Simulation summary

Al$_2$PAs (Cm) was studied in r2SCAN, where its minimum nearest-neighbour distance for Al equals 2.375 Å.
Within PBE, Al$_2$SiO$_5$ (C2/c) is found to have a minimum nearest-neighbour distance for Al of 1.810 Å.